Within r²SCAN+rVV10, rhombohedral ordered SnTe0.5Se0.5 in R3m, No. 160 is found to have an enthalpy of formation of -0.36 eV/atom.

Within HSEsol, monoclinic NaLi6Pb8Cl24 in C2, No. 5 is found to have an enthalpy of formation of -1.41 eV/atom.

Within r2SCAN, tetragonal CaSc2O in P4/nmm, No. 129 is found to have an enthalpy of formation of -1.55 eV/atom.

Within r2SCAN, rhombohedral Cu2CdGe3S8 in R-3m, No. 166 is found to have an enthalpy of formation of -0.36 eV/atom.

Within rev-vdW-DF2, orthorhombic K2SeS4 in P21212, No. 18 is found to have an enthalpy of formation of -0.56 eV/atom.

Within r²SCAN+rVV10, orthorhombic Sr2LaAlO5 in Ima2, No. 46 is found to have an enthalpy of formation of -3.39 eV/atom.

orthorhombic Co5Ga2C in Cmmm, No. 65 was studied in r2SCAN, where its enthalpy of formation equals 0.06 eV/atom.

Within r²SCAN+rVV10, rhombohedral Cs2Ba3Ag3Au15 in R3m, No. 160 is found to have an enthalpy of formation of -0.34 eV/atom.

Within r2SCAN, cubic MnHf2N4 in Fd-3m, No. 227 is found to have an enthalpy of formation of -1.10 eV/atom.

cubic FeCoSb in F-43m, No. 216 was studied in r2SCAN, where its enthalpy of formation equals -0.03 eV/atom.

Within r2SCAN, Sc3Mg8Al in P-3m1 is found to have an enthalpy of formation of -0.08 eV/atom.

Within r2SCAN, monoclinic Mn2Fe3 in C2/c, No. 15 is found to have an enthalpy of formation of 0.17 eV/atom.

Within r²SCAN+rVV10, SrMgIr in P4/nmm is found to have an enthalpy of formation of -0.23 eV/atom.

SrAl2C2 in P-3m1 was studied in r²SCANh, where its enthalpy of formation equals -0.23 eV/atom.

tetragonal TlAg15Mg8Ge8Se32 in P-4, No. 81 was studied in HSE06, where its enthalpy of formation equals -0.57 eV/atom.

Within r2SCAN, Sc3InO6 in Pcca is found to have an enthalpy of formation of -3.34 eV/atom.

orthorhombic PdAlO4 in Cmmm, No. 65 was studied in r2SCAN, where its enthalpy of formation equals -1.48 eV/atom.

Within r²SCAN+rVV10, orthorhombic LaCdAsSe in Pmmn, No. 59 is found to have an enthalpy of formation of -1.33 eV/atom.

Zr2GeO6 in C2/c was studied in PBEsol, where its enthalpy of formation equals -2.91 eV/atom.

Within r²SCAN+U, tetragonal LiMgVO4 in I-4, No. 82 is found to have an enthalpy of formation of -2.57 eV/atom.

Within r2SCAN, tetragonal Sc6GaN6 in P4/nmm, No. 129 is found to have an enthalpy of formation of -1.95 eV/atom.

PdGe15O32 in C2 was studied in r²SCANh, where its enthalpy of formation equals -1.70 eV/atom.

Within r2SCAN, orthorhombic Ba2FePdCuZnAs4 in Pccm, No. 49 is found to have an enthalpy of formation of -0.72 eV/atom.

orthorhombic ordered Ba0.5Ca0.5Sn in Pmmn, No. 59 was studied in r2SCAN, where its enthalpy of formation equals -0.78 eV/atom.